Computed values

formula & case & method & remark & result \\
\hline
hydroxylated α-Al2O3(0001), with 15.3 bridging OH per nm² & surface O atom (bonded to H and Al, and to Mo of the adsorbate; donating an H bond to O; 0.5 Å above the adsorbate-free surface's top heavy atom) beside intact adsorbed MoF6, coverage 0.73 per nm² & r2SCAN ΔSCF on r2SCAN+rVV10 geometries & its lab check passed, but had no case like this; a bond of the surface opens; less sure, as electrons probably drifted into a level that the hole pulls down & O 1s binding energy (referenced to the vacuum level of the adsorbate-free surface, calibrated to one measured line) 536.35 eV; ΔE$_B$(O 1s) relative to the substrate line 2.11 eV; final-state relaxation term in BE(O 1s) − BE(substrate O 1s) -0.38 eV \\
fluorinated monoclinic HfO$_2$(-111) surface (18.3 F/nm²) & surface O atom (bonded to 2 Hf; 3.6 Å below the adsorbate-free surface's top heavy atom) beside intact adsorbed SiMe2(NMe2)2, 0.76 nm⁻² coverage & r2SCAN ΔSCF on r2SCAN+rVV10 geometries & its lab check passed, but had no case like this; the surface is metastable, as it has a lower form; a bond of the surface opens & O 1s binding energy (referenced to the vacuum level of the adsorbate-free surface, calibrated to one measured line) 536.83 eV; ΔE$_B$(O 1s) relative to the substrate line -1.01 eV; ΔBE_initial(O 1s) vs. substrate peak -0.88 eV; final-state relaxation term in BE(O 1s) − BE(substrate O 1s) -0.13 eV \\
amorphous SiO2 with 4.1 F per nm² & surface O atom (bonded to 2 Si, and to Al of the adsorbate; 0.9 Å below the adsorbate-free surface's top heavy atom) beside reacted AlMe2Cl (split into CH3AlCl (on O) and CH3 (on Si)), coverage 0.69 per nm² & r2SCAN ΔSCF on r2SCAN+rVV10 geometries & its lab check passed, but had no case like this; one small patch, and a learned potential made the glass; the surface is metastable, as it has a lower form; other products may be lower & O 1s binding energy (referenced to the vacuum level of the adsorbate-free surface, calibrated to one measured line) 539.99 eV; ΔE$_B$(O 1s) relative to the substrate line 1.19 eV; ΔBE_initial(O 1s) vs. substrate peak 1.35 eV; final-state relaxation term in BE(O 1s) − BE(substrate O 1s) -0.16 eV \\
Ru(0001), with a full layer of H in fcc hollows & O atom (in C3H2CoNO4; bonded to N, and to 2 Ru of the surface) of reacted Co(CO)3(NO) (turned into C3HCoNO4 (with H from the slab, on H and Ru)), coverage 0.99 per nm² & RPBE ΔSCF on r2SCAN+rVV10 geometries & its lab check passed, but had no case like this; other products may be lower & O 1s binding energy (referenced to the Fermi level, calibrated to one measured line) 531.18 eV \\